DFT results

Calculations on an In atom (bonded to 6 O at 2.07 to 2.32 Å) in a-InGaZnO4 cooled at a rate of 270 × 10¹² K/s (defect-free quenched configuration #2) with r²SCAN with semicore states (remark: such values missed their lab check, which had only other elements; a learned potential made the glass; the sign means little, as η is near 1) yield an indium-115 quadrupolar coupling C_Q of 303 MHz.

With GGA-PBEsol, we obtain for the band of the O-H stretch of OH bonded to Si (2 modes per cell) at the reacting site before the step O-H* + SiH3(NiPr2) → O-SiH3* + HNiPr2 on α-cristobalite SiO2(101) with 4.9 single silanols per nm² (1.6 nm² cell) (remark: not checked against measurements; rough, from few k-points) an IR intensity per cell summed over both in-plane directions of 800 km/mol.